Within HSE06+D3, orthorhombic CsSnBr3 [Pnma] is found to have a net moment of 0.0 μB/atom.
Within r2SCAN, CaPbV2O8 [C2] is found to have a net moment of 0.0 μB/atom.
BiMg16ScO19 [P21/m] was studied in r2SCAN+U, where its net moment equals 0.0 μB/atom.
Within r2SCAN+rVV10, La4AlN5 [Cmc2_1] is found to have a net moment of 0.0 μB/atom.
LiSn2O3(OH)3 [P1] was studied in r2SCAN+rVV10, where its net moment equals 0.0 μB/atom.
Within r2SCAN+U, GaTi15O32 [Cm] (remark: the magnetic order is undecided) is found to have a net moment of 0.0 μB/atom.
Within r2SCAN, Ta4AgSe2 [I4/mmm] is found to have a net moment of 0.0 μB/atom.
Cu19Sn20I [P3m1] was studied in r2SCAN+rVV10, where its net moment equals 0.0 μB/atom.
V3W13SnAs [I4mm] was studied in PBEsol, where its net moment equals 0.0 μB/atom.
Within r2SCAN+rVV10, Ba3Cr4P4 [I4/mmm] is found to have a net moment of 0.0 μB/atom.
Pt2HfIn [Fm-3m] was studied in PBEsol, where its net moment equals 0.0 μB/atom.
Within r2SCAN, Hf3TaC4 [Cmmm] is found to have a net moment of 0.0 μB/atom.
Within r2SCAN, HfNbB4 [Cmcm] is found to have a net moment of 0.0 μB/atom.
Cu16Cd8Sn7MoTe24Se7Br [Cm] was studied in r2SCAN+rVV10 (remark: the magnetic order is undecided), where its net moment equals 0.0 μB/atom.
ZrSn2Se4 [Pbam] was studied in r2SCAN+rVV10, where its net moment equals 0.0 μB/atom.
Within r2SCAN+rVV10, PdZr5Mo12O48 [P-3] is found to have a net moment of 0.0 μB/atom.
Within r2SCAN, NaCoSi [P4/nmm] is found to have a net moment of 0.0 μB/atom.
Within r2SCAN, Co3GaB [Pm-3m] is found to have a net moment of 0.0 μB/atom.
Within r2SCAN+rVV10, Sr6Ca2As2Te5 [R-3m] is found to have a net moment of 0.0 μB/atom.
Na26Li2Mg24RhBi25 [P2] was studied in r2SCAN+rVV10 (remark: the magnetic order is undecided), where its net moment equals 0.0 μB/atom.
Within r2SCAN, Fe3GeSi3 [Pmma] is found to have a net moment of 0.0 μB/atom.
Within r2SCAN+D4, Ra2P [I4/mmm] is found to have a net moment of 0.0 μB/atom.
LaRuOsSi2 [I-4m2] was studied in r2SCAN, where its net moment equals 0.0 μB/atom.
Within r2SCAN+rVV10, Mg [Pm-3n] is found to have a net moment of 0.0 μB/atom.
Within r2SCAN+U, Mg3Co2Mn2O8 [C2/m] is found to have a net moment of 0.0 μB/atom.
W2O3(BO3)2 [R-3c] was studied in r2SCAN, where its net moment equals 0.0 μB/atom.
Within HSE06+D3, AgI [P-3m1] is found to have a net moment of 0.0 μB/atom.
Sm3NiAlO7 [P63] was studied in r2SCAN (remark: 4f moments left out; the magnetic order is undecided), where its net moment equals 0.2 μB/atom.
Within r2SCAN, La7Mn5Os4O24 [P1] is found to have a net moment of 0.4 μB/atom.
Within r2SCAN, Hf5AgSn3 [P6_3/mcm] is found to have a net moment of 0.0 μB/atom.
Within r2SCAN+U+rVV10, Cu5O4Cl [P2_1/m] is found to have a net moment of 0.2 μB/atom.
Within r2SCAN, Sr15HgW8O40 [P1] is found to have a net moment of 0.0 μB/atom.